First-principles data

Formula, Symmetry, Case, Method, Remark, Result
cubic barium zirconium tin oxide (Ba2ZrSnO6), Fm-3m, "neutral Sn vacancy, 40-atom supercell", PBEsol, "doubtful: the moment doesn't fit the electron count, so bands are partly filled on this k-mesh", M_tot per cell 3.333 μB; largest local magnetic moment (spin contribution) 0.432 μB
trigonal indium gallium aluminum arsenide (InGaAlAs3), P3m1, "(11-20) face, thickness t = 10.4 Å", HSE06, -, theoretical minimum direct band gap 1.678 eV